Computed values

## IrBaP (010) (#64), film thickness 7.7 Å
hybrid DFT (HSE06) results
remark: doubtful: it includes the strain energy of another functional's geometry
surface energy: 1.37 J/m²

## Pb2Sn2HgS5 (Cm), (010) surface, 6.2 Å film
PET-OMAD-S (machine-learned potential) results
surface energy: 0.43 J/m²